| formula | symmetry | system | method | remark | result |
|---|---|---|---|---|---|
| clean Si(001)-2×1 at an in-plane strain of −1.5% | - | reaction C (second layer) + Si (top layer) → C (top layer) + Si (second layer) (direct exchange between the top two layers; the two bonded atoms swap places directly, with no adatom or vacancy to help), 2.29 nm² supercell | RPBE//r2SCAN+rVV10 | not checked against measurements; a bare dimer is flat rather than buckled in some state | energy change of the reaction -0.15 eV; ΔE_rxn, product at the best site found -0.35 eV |
| underdense amorphous InGaZnO4 of density 4.75 g/cm³ | - | O atom (bonded to 3 In and 1 Zn; 3.31 Å from the defect) at an O vacancy (charge 0; the missing O was bonded to 1 In, 1 Ga and 1 Zn; nearest metals In at 1.6 Å, Ga at 1.7 Å, Zn at 1.8 Å, In at 3.7 Å and Zn at 4.0 Å) | DFT (r2SCAN) | not checked against measurements; a learned potential made the glass; with the core hole its sign may differ | initial-state oxygen 1s core-electron binding energy minus its mean value in the film without defects 0.04 eV; O 1s binding energy shift in the initial-state approximation, relative to the same atom without the defect 0.04 eV |
| a-InGaZnO (In:Ga:Zn = 1:1:4) | - | Zn atom (bonded to 4 O; 3.98 Å from the defect) at an O vacancy holding one H (charge -1; as H on metal; the missing O was bonded to 1 In and 2 Zn; nearest metals Zn at 1.9 Å, Zn at 1.9 Å, In at 2.5 Å, Zn at 3.0 Å and Ga at 3.1 Å) | DFT (r2SCAN) | not checked against measurements; a learned potential made the glass; metals trap two of the electrons, and in HSE06 such forms are almost never as stable as charge +1; includes a lasting rearrangement of the glass; without the cell's charged background, about 0.2 eV higher per unit of positive charge; with the core hole its sign may differ | initial-state zinc 1s core-electron binding energy minus its mean value in the film without defects 0.58 eV; Zn 1s binding energy shift in the initial-state approximation, relative to the same atom without the defect -0.25 eV |
| H2 adsorbed on the Cu (111) facet | - | - | r2SCAN+rVV10//rev-vdW-DF2 | the same calculation in rev-vdW-DF2 missed its lab check | adsorbate binding energy (negative = attractive) -0.05 eV |
| quartz (silicon dioxide) | #154 | silicon-site iridium, spin-polarized, total moment 3 μB at charge state 0 and 2 μB at charge state -1, not the lowest-energy structure but a metastable one at charge state -1 | hybrid DFT (HSE06) | such barriers missed their lab check, and real ones can be far lower | Marcus activation energy for electron capture by the defect in charge state 0 1.40 eV |
| beta-silicon nitride | - | nitrogen-site oxygen, on N bonded to 3 Si at 1.74 Å on average, magnetization 1 μB per cell at charge -2 and 0 μB per cell at charge -3, not the lowest-energy form at charge -3 | hybrid DFT (HSE06) | it has rearranged away from the named sites; one charge is never the lowest (negative U); such values missed their lab check | photoluminescence linewidth at 0 K for recombination of a valence-band hole with the defect in charge state -3 0.62 eV |
| gaseous InMe2(OSiH3)⁺ | - | doublet, cation of: dimethyl(siloxo)indium | ωB97X-D3(BJ) | - | charge on the In atom from Hirshfeld population analysis (HPA) 0.89 e; min. Hirshfeld charge per Me ligand 0.06 e; most positive Hirshfeld charge of an individual coordinated methyl group 0.24 e; Hirshfeld charge on the siloxo ligand -0.19 e; integrated spin density on the In atom (Hirshfeld partitioning) 0.12; min. Hirshfeld spin on one Me ligand 0.09 |
| reaction cyclo[C(CH2CH3)(Si)CHCHCHCH]* → (EtCp)* + Si* on Ni/Si-terminated NiSi(010) (axes b < a < c) | - | - | harmonic transition-state theory on RPBE//rev-vdW-DF2 | - | log₁₀ of the forward rate constant kf (s⁻¹) at 200 °C 9.1; log₁₀ of the forward rate constant kf (s⁻¹) at 300 °C 9.9; log₁₀ of the forward rate constant kf (s⁻¹) at 400 °C 10.5; log₁₀(k_−1/s⁻¹), reverse step, per site with θ = 1 for each reacting adsorbate, T = 300 °C 6.0 |
| (001)-oriented Si with an otherwise Cl-saturated 2×1 surface reconstruction | - | reaction GeH3Cl(g) → GeH3* + Cl* (dissociative adsorption) at the two atoms of one dimer (bare Si and bare Si), cell area 2.36 nm² | HSE06-D3(BJ)//r2SCAN+rVV10 with a ωB97M-V cluster correction | not checked against measurements | E_ads before reaction (negative = bound) -1.02 eV; ΔE_rxn (separated reactants → product) -2.89 eV |
| amorphous HfO2 between TiN(001) electrodes with 5.2 more O per nm² | - | Si on Ti's site (0.9 Å outside the electrode's outer plane; nearest its centre are Si at 0.0 Å, O at 1.7 Å and O at 1.7 Å) in a stack | PBEsol on r2SCAN geometries | atoms' shifts narrowly missed their lab check; one small model of the interface; the stack has a lower, rebuilt form; includes a wider rearrangement of the stack; atoms move off their sites | initial-state O 1s core-level shift (CLS) in binding energy due to the defect for a single atom at 1.7 Å from its centre (lower in value of 2 inequivalent sites there) 0.19 eV; defect-induced ΔEB(O 1s) (initial state, one atom 1.7 Å from the defect center, higher of 2 distinct values there) 0.46 eV; initial-state N 1s binding energy shift due to the defect, for a single atom 1.7 Å from the defect centre -0.53 eV; initial-state N 1s binding energy shift due to the defect, for a single atom 1.8 Å from the defect centre -0.39 eV; initial-state Hf 4f binding energy shift due to the defect, for a single atom 3.0 Å from the defect centre 0.53 eV; initial-state contribution to the defect-induced Ti 2p binding-energy shift ΔEB, averaged over 2 atoms 3.3 Å from the defect center (algebraically lower of 2 distinct shifts at that distance) -0.03 eV |
| amorphous HfO2 film surface with an areal OH density of 6.7/nm² | - | reaction O-H* + Ru(cymene)(chd) → O-Ru(cymene)(chd·H)* (Ru(cymene)(chd) = (1,3-cyclohexadiene)(p-cymene)ruthenium), surface cell area 1.19 nm² | ωB97M-V//r2SCAN+rVV10 | r2SCAN+rVV10 missed its lab check on barriers; a lower path may exist; one patch of a glass that a learned potential made | reaction barrier from the adsorbed state 1.29 eV; energy of the transition state with respect to the separated reactants -0.32 eV |
| NH3 adsorbed on fluorinated hexagonal La2O3(0001), with 15.0 F per nm² | - | adsorbed as the whole molecule, 0.83 per square nanometre | r2SCAN+rVV10 | one of several forms of this termination; the surface is metastable, as it has a lower form | q_ads (Bader, net) 0.08 e; shift in the local vacuum level above the surface upon adsorption -0.76 eV |
| cubic boron nitride | #216 | tensile loading in the [110] direction, uniaxial stress state | RPBE | past the first instability in r2SCAN | σ_true at 15% tensile strain 74.4 GPa; σ_true at 17.5% tensile strain 78.3 GPa; σ_true at 20% tensile strain 80.1 GPa; σ_true at 22.5% tensile strain 80.0 GPa; σ_true at 25% tensile strain 78.4 GPa |
| one F atom replacing one O atom in amorphous In-Ga-Zn oxide (In:Ga:Zn atomic ratio 3:1:1) | - | threefold O site in the pristine host, with Zn at 1.91 Å and In at 2.02 and 2.03 Å | HISS | a learned potential made the glass; not checked against measurements; one site in one model | O vacancy filling energy relative to ½F2 (q = 0 empty, q = +1 filled, EF at the CBM, negative if exothermic) -3.95 eV |
| isolated neutral Si–Ga atom pair | - | lowest unrestricted SCF solution located | scalar-relativistic Hartree-Fock | unlike r2SCAN's | net number of unpaired electrons at 1.8 Å 3 |
| HfZrO4 | Pc | vacancy of Hf, polar orthorhombic phase, Hf and Zr in alternate (001) planes, charge -1, spin 1/2, about C1 symmetry, nucleus: Zr with 7 O at 1.98 to 2.29 Å, 4.63 Å from the atom with the most spin | r2SCAN on HSE06 geometries | the state is in doubt; the isotropic part is numerically unsure by about 3 MHz; the isotropic part lacks core polarization; in a test radical the isotropic part was over 25% off the all-electron value | isotropic component of the ⁹¹Zr hyperfine tensor -0.09 MHz |